Task: estimate the DFT-HSE06 result for Zn$_{3}$AuPd$_{2}$ in #123 (pressurized to 5 GPa).
Answer: lowest Γ-point phonon frequency excluding acoustic modes (imaginary reported as negative) 66.20 cm⁻¹